DFT results

## O_i in a-InGaZnO4, charge -1, with O bonded to Ga at 1.85 Å, Zn at 2.00 Å, In at 2.20 Å
r²SCAN results
remark: a learned potential made the glass
net atomic charge of that O from Bader analysis: -1.11 e